Computed values

- Cs1 Hf6 N10 Rb1 Sc2 (No. 6): r2SCAN meta-GGA magnetic moment 0.00 Bohr magnetons per atom